SiO$_{2}$/Si(111), Si atom (bonded to 1 H at 1.47 Å and 3 O at 1.63 to 1.65 Å; 1.6 Å from the defect's centre; 2.6 Å into the amorphous SiO2 from the interface) at an O dangling bond (backed by one Si) (charge +1; 4.2 Å into the amorphous SiO2 from the interface) in a stack | r2SCAN ΔSCF on HSE06 geometries (remark: atoms' shifts narrowly missed their lab check; one small model of the interface; atoms move off their sites; the defect has rebonded away from its first site; a final state kept from drawing electrons into an empty level; the frozen core made Si's shifts 12% too large in test molecules; not converged with the cell's size) | Si 2p binding energy shift with respect to the same atom without the defect 1.64 eV
SiO$_{2}$/Si$_{0.75}$Ge$_{0.25}$(001) system with the in-plane lattice parameter fixed to that of Si, Si atom (bonded to 4 O at 1.61 to 1.63 Å; 5.2 Å from the defect's centre; 1.4 Å into the amorphous SiO2 from the interface) at interstitial H (charge 0; spin moment 1 μB; 0.9 Å into the amorphous SiO2 from the interface) in a stack | PBEsol ΔSCF on HSE06 geometries (remark: atoms' shifts narrowly missed their lab check; one small model of the interface; the alloy is an ordered stand-in; the mean of any spin-split line; the frozen core made Si's shifts 12% too large in test molecules) | Si 2p binding energy shift with respect to the same atom without the defect -0.04 eV